InGaZnO₄ in the amorphous phase, Zn atom (bonded to 4 O at 1.91 to 2.02 Å), defect-free, quenched sample 2 by HSE06 on r2SCAN geometries (remark: such values missed their lab check; a learned potential made the glass) -> ⁶⁷Zn quadrupole coupling C_Q (eQV_zz/h) 21.9 MHz
α-cristobalite SiO2(101) with 4.9 single silanols per nm², surface O atom (bonded to H, and to C of the adsorbate; accepting an H bond from O, donating an H bond to O; 1.2 Å above the adsorbate-free surface's top heavy atom) beside reacted MeCHO (turned into C2H5O2 (with OH from the slab, on Si)), coverage 0.61 per nm² by HSE06 ΔSCF on r2SCAN+rVV10 geometries (remark: its lab check passed, but had no case like this; other products may be lower) -> EB(O 1s) (adsorbate-free surface E_vac = 0, calibrated to one experimental line) 538.56 eV, O 1s relative binding energy (substrate line set to zero) 0.61 eV
clean (0001) facet of Ru, reaction Ru(dmpd)2 → C14H21Ru* + H* (by C-H scission; Ru(dmpd)2 = bis(2,4-dimethylpentadienyl)ruthenium) at a full inhibitor layer of acetic acid (bound by AcOH → C2H3O2* + ½ H2; 7.6 per nm²), less one molecule per cell,, 1.57 nm² cell, gas at 10 Pa by transition-state theory on r2SCAN+rVV10 (remark: not checked against measurements; with estimated vibrations) -> Arrhenius activation energy at 250 °C, relative to the adsorbed state 1.75 eV, log10 of the prefactor of the reaction from the adsorbed state in s⁻¹ at 250 °C 12.3, log10 of the first-order rate constant for reaction of the adsorbed species, in s⁻¹, at 250 °C -4.5, log10 of the reaction probability at 250 °C -18.7
Hf(NEt2)4 adsorbed on hydroxylated monoclinic HfO2(-111), with 2.3 terminal OH and 2.3 bridging OH per nm², coverage 0.57 per nm², intact by ωB97M-V//r2SCAN+rVV10 (remark: not checked against measurements; at best metastable, as a reacted form is lower in r2SCAN+rVV10) -> binding energy to the surface (negative if bound) -1.80 eV